| formula | symmetry | method | shear modulus [GPa] | modulus of elasticity in tension [GPa] |
|---|---|---|---|---|
| BiIn11W12O48 | Cmmm | r2SCAN+U | 89 | 233 |